According to r2SCAN, the (010) facet of Ag2MnCr2S6 in C2/m (film 10.2 angstroms in thickness) has an EA of 4.9 eV.

According to PET-OMAD-S (machine-learned potential), BaPt2CuGa4 in R-3m (remark: without LO-TO splitting) has a highest phonon wavenumber at q = 0 (without LO–TO splitting) of 188 cm⁻¹.

At the HSE06 level, Ir3Rh3Pt2Al8 in Fmm2 shows a calculated energy band gap of 0.0 eV.

At the HSE06 level, the (11-20) surface of In3GaPAs3 in P3m1 (4.2 Å film) shows an EA of 3.4 eV.

According to HSE06, Ir replacing Bi in rhombohedral BiAlO3 in R3c (substitution level 1/8) has a cell parameter a of 5.331 Å, a c-axis length of 13.32 Å, an average distance from the dopant site to its 6 nearest neighbors of 2.155 Å and a volume change per atom of -1.750 %.

According to PBEsol, As replacing S (site 3 of 5) in a sheet of Hf2Zr2S5Te3 (substitution level 1/15) (remark: doubtful) has a substitution energy of 2.3 eV.

At the DD-RSH-CAM level, a neutral Tl antisite on the Cs site in CsMgTlF4 in I4mm (supercell of 35 atoms) shows a calculated largest eigenvalue gap in the neighborhood of the Fermi level of 7.160 eV and a calculated energy gap between occupied and unoccupied states of 7.160 eV.

According to BEEF-vdW, a neutral Se vacancy (next to 1 Mo and 2 Nb) in a sheet of NbMo2Se6 (27-atom cell) has a cell spin magnetic moment of 1.015 μB and a largest single-site spin moment (m_max) of 0.217 μB.

According to MACE-MPA-0 (machine-learned potential), HfPd4Zn5 in P4/mmm has a volume per atom of 15 Å3/atom.

According to MACE-MPA-0 (machine-learned potential), the (100) surface of V2CoNi2Si4 in I4mm (7.5 Å film) has a surface energy per unit area of 1.5 J/m².

At the HSE06 level, Cl replacing O (site 4 of 4) in Ti3VO8 in P2/m (substitution level 1/32) shows a substitution energy of 2.4 eV.

At the HSEsol level, a (010)-oriented slab of BeZnS2 (film thickness ~7 Å, {110}-oriented with respect to the parent cubic axes) shows a calculated smallest valence-to-conduction band gap at the same k-point of 4.420 eV.

According to r2SCAN, the (11-20) facet of KMnVF6 in P312 (film 8.2 angstroms in thickness) (remark: doubtful) has a surface energy per unit area of 0.5 J/m².

According to r²SCAN+SOC, the (11-20) facet of LaAgPb in P6_3mc (film 4.9 angstroms in thickness) has an EA of 3.7 eV.

According to r²SCAN+D3(BJ)-ATM+SOC, Cl replacing C in Ti3CN2 in P2_1/m (substitution level 1/4) has a substitution energy of 2.0 eV.

According to HSE06, a neutral O interstitial defect in SrPd6Si4 in P-6m2 (supercell of 33 atoms) has an electronic DOS in a window of about ±0.4 eV centered on the Fermi energy of 0.285 states/eV per atom.